First-principles data

When the band of the Mo-C stretch of CH3 bonded to Mo and Si (mixed with the skeletal bend at Si bonded to three C and three Mo; one mode per cell) at the reacting site before the step F* + SiMe3* → SiMe3F (earlier: SiMe3F dissociates at its bond to F) on clean Mo(110) (A_cell = 1.1 nm²) is calculated with rev-vdW-DF2, the average bond length for the stretching mode is 2.630 Å. We ran GGA-PBEsol on S on the Ni site at the CSL interface between Si-terminated NiSi2(111) and Ta-terminated TaN(0001) in the WC structure (area per solute 0.88 nm², supercell with 7:12 surface cells, rotation angle 10.9°, in-plane strains in TaN of -1% and -1%) (remark: not checked against measurements; an idealized interface, with no sites tried inside the TaN; the solute relaxes over 1 Å off that site) and found that its segregation energy at the most stable site, relative to a substitutional site in bulk NiSi2 (negative = favorable segregation) is -2.35 eV. When a C atom (in C5H7O2; bonded to H and 2 C) of reacted acetylacetone (enol) (split into C5H7O2 (on Si) and H (on Si)) on bare 2×2 adatom–rest-atom reconstructed (111) face of Si (adsorbed at a surface density of 0.65 × 10¹⁴ per cm²) is calculated with r2SCAN+rVV10 (remark: the real surface's full reconstruction is left out; other products may be lower), the bonded C–H distance is 1.08 Å, the shortest C-C bond distance is 1.39 Å, the d_max(C–C) is 1.40 Å and the height relative to the topmost heavy atom of the surface before adsorption is 2.8 Å. When N on P's site next to O on P's site in zinc-blende InP (F-43m) (charge -1, atom: O with 3 In at 2.16 to 2.19 Å, part of the defect) is calculated with r²SCAN, the ground-state partial charge on oxygen from Bader analysis is -1.12 e.